1. orthorhombic Zr6O [Pnma]: r2SCAN meta-GGA ρ × λ (worst axis) 29.5 ×10⁻¹⁶ Ω m²
2. TaRhGa [P-6m2]: r2SCAN meta-GGA electric field gradient V_zz at Ga 12.2 ×10²¹ V/m², Ga-site field-gradient asymmetry parameter 0.00, modulus of the gallium nuclear quadrupole coupling e²Qq/h 50.5 MHz, highest nuclear quadrupole resonance frequency of gallium 25.3 MHz
3. monoclinic LaCsGe2O6 [C2/c]: r2SCAN meta-GGA average Bader volume of Cs 31.2 Å³, average Bader volume of La 18.9 Å³, average Bader volume of Ge 8.3 Å³, average Bader volume of O 16.7 Å³
4. monoclinic C8H12Cl2O4 [P21/c]: r²SCAN+rVV10 number of 2p electrons per carbon atom in filled states 2.7, C 2p-band center vs. VBM (occupied states) -4.32 eV, number of 1s electrons per hydrogen atom in filled states 0.7, H 1s-band center vs. VBM (occupied states) -4.34 eV, number of 2p electrons per oxygen atom in filled states 4.5, O 2p-band center vs. VBM (occupied states) -2.92 eV
5. hexagonal Ga4Pt6Ca [P-6m2]: r2SCAN meta-GGA 11 component of the elastic stiffness tensor in Voigt notation 242 GPa, 12 component of the elastic stiffness tensor in Voigt notation 143 GPa, 13 component of the elastic stiffness tensor in Voigt notation 138 GPa, 33 component of the elastic stiffness tensor in Voigt notation 218 GPa, 44 component of the elastic stiffness tensor in Voigt notation 57.5 GPa
6. tetragonal In3ZnAu4Ba2 [P-4m2]: r2SCAN meta-GGA modulus of the zinc nuclear quadrupole coupling e²Qq/h 14.5 MHz, highest nuclear quadrupole resonance frequency of zinc 4.35 MHz
7. K2ZrS4 [Pbca]: r²SCAN+rVV10 electric field gradient V_zz at Zr 5.71 ×10²¹ V/m², Zr-site field-gradient asymmetry parameter 0.80, modulus of the zirconium nuclear quadrupole coupling e²Qq/h 24.3 MHz, highest nuclear quadrupole resonance frequency of zirconium 6.64 MHz
8. tetragonal GaZn2Fe [I4/mmm]: r2SCAN meta-GGA volume-normalised absorption cross-section of a small spherical particle in water over 400–700 nm 8.2 μm²/μm³, volume-normalised absorption cross-section of a small spherical particle in water over 700–1350 nm 3.3 μm²/μm³
9. orthorhombic Mn6V5Ti [Cmmm]: r2SCAN meta-GGA average net Bader charge per Ti atom 1.11 e, average net Bader charge per V atom 0.60 e, average net Bader charge per Mn atom -0.68 e
10. Rb2AuTaSe4 [Fddd]: r²SCAN+rVV10 average net Bader charge per Rb atom 0.82 e, average net Bader charge per Au atom -0.13 e, average net Bader charge per Ta atom 1.77 e, average net Bader charge per Se atom -0.82 e
11. PdSiSeS2 [C2/m]: r²SCAN+rVV10 44 component of the elastic stiffness tensor in Voigt notation 18.7 GPa, 55 component of the elastic stiffness tensor in Voigt notation 3.7 GPa, 66 component of the elastic stiffness tensor in Voigt notation 6.7 GPa, 15 component of the elastic stiffness tensor in Voigt notation 0.3 GPa, 25 component of the elastic stiffness tensor in Voigt notation -0.3 GPa, 35 component of the elastic stiffness tensor in Voigt notation -0.3 GPa
12. monoclinic Pt4RhLa7 [Cm]: r2SCAN meta-GGA ρ × λ (worst axis) 33.6 ×10⁻¹⁶ Ω m²
13. orthorhombic PtPdYCa [Amm2]: r2SCAN meta-GGA imaginary part of the interband dielectric function at 3 eV 12, imaginary part of the interband dielectric function at 5 eV 5.6
14. rhombohedral Pt9LaSr2 [R-3m]: r2SCAN meta-GGA volume-normalised absorption cross-section of a small spherical particle in water over 400–700 nm 15 μm²/μm³, volume-normalised absorption cross-section of a small spherical particle in water over 700–1350 nm 4.1 μm²/μm³
15. hexagonal Pt6SrB2 [P6/mmm]: r2SCAN meta-GGA shortest Pt–B bond length 2.14 angstrom, shortest Sr–Pt bond length 3.13 angstrom
16. tetragonal Ga3Pt4YLa2 [P-4m2]: r2SCAN meta-GGA average Bader volume of La 21.9 Å³, average Bader volume of Y 15.2 Å³, average Bader volume of Pt 25.7 Å³, average Bader volume of Ga 15.8 Å³
17. orthorhombic Rh4NbMg3 [Pmmm]: r2SCAN meta-GGA L* (CIELAB colour) 79, a* value 2, CIE b* 0.00, chroma (C*_ab) 2
18. NaBi2Cl7 [P-1]: r²SCAN+rVV10 average net Bader charge per Na atom 0.91 e, average net Bader charge per Bi atom 1.77 e, average net Bader charge per Cl atom -0.64 e
19. triclinic AlZn4Cu7 [P-1]: r2SCAN meta-GGA 45 component of the elastic stiffness tensor in Voigt notation 9.3 GPa, 46 component of the elastic stiffness tensor in Voigt notation 12.4 GPa, 56 component of the elastic stiffness tensor in Voigt notation -5.9 GPa
20. Ag4I3Br [I-42m]: r²SCAN+rVV10 DOS effective mass m_d* of the conduction band 0.21 m₀, effective density of states in the conduction band at 300 K 2.4e+18 cm⁻³, spacing of the two lowest CBs 2.26 eV, m_h 0.92 m₀, hole DOS mass m_dh 2.3 m₀, effective density of states in the valence band at 300 K 8.7e+19 cm⁻³
21. rhombohedral GaZnTlO4 [R3m]: r2SCAN meta-GGA shortest Ga–O bond length 1.93 angstrom, shortest Zn–O bond length 1.97 angstrom, shortest Tl–O bond length 2.26 angstrom
22. trigonal Th2CH2 [P-3m1]: r2SCAN meta-GGA orbital-resolved DOS at E_F for Th 6d (eV⁻¹ per Th atom) 0.33, orbital-resolved DOS at E_F for Th 5f (eV⁻¹ per Th atom) 0.16, orbital-resolved DOS at E_F for C 2p (eV⁻¹ per C atom) 0.078, orbital-resolved DOS at E_F for H 1s (eV⁻¹ per H atom) 0.004
23. tetragonal Ga12AuCa2 [P4/mmm]: r2SCAN meta-GGA reflectance at 450 nm 64 %, reflectance at 550 nm 62 %, reflectance at 633 nm 59 %, reflectance at 650 nm 59 %
24. cubic CeNaCs2F6 [Fm-3m]: r²SCAN+U formation enthalpy -3.56 eV/atom